DFT results

[WC] tetragonal La2Sb in I4/mmm, No. 139: density of states within about 0.2 eV of the Fermi level = 1.376 states/eV per atom
[rev-vdW-DF2] trigonal RuCo2Ag(11-20) surface in P3m1, No. 156, thickness t = 7.9 Å: density of states within about 0.2 eV of the Fermi level = 1.212 states/eV per atom, spin polarisation near the Fermi level = -26.16 %, largest spin moment on one atom = 1.842 μB
[SCAN+rVV10] tetragonal ScZrZn2(110) surface in P4/mmm, No. 123, thickness t = 11.5 Å: density of states within about 0.2 eV of the Fermi level = 0.784 states/eV per atom
[PBEsol] CaLaS2 in P4/mmm, (110) surface, 11.5 Å film: density of states within about 0.2 eV of the Fermi level = 0.354 states/eV per atom
[HSE06] orthorhombic Au6Ag5Ge(001) surface in Immm, No. 71, thickness t = 12.2 Å (remark: doubtful: the k-mesh, or the interpolation on it, may be too coarse): density of states within about 0.2 eV of the Fermi level = 0.214 states/eV per atom
[r²SCAN+SOC] rhombohedral Ru(11-20) surface in R-3m, No. 166, thickness t = 5.4 Å: density of states within about 0.2 eV of the Fermi level = 1.142 states/eV per atom
[BEEF-vdW] tetragonal Ti4Rh5Al(110) surface in P4/mmm, No. 123, thickness t = 8.2 Å: density of states within about 0.2 eV of the Fermi level = 0.996 states/eV per atom
[HSE06] cubic CaYPt2(110) surface in Fm-3m, No. 225, thickness t = 4.9 Å (remark: doubtful): density of states within about 0.2 eV of the Fermi level = 0.512 states/eV per atom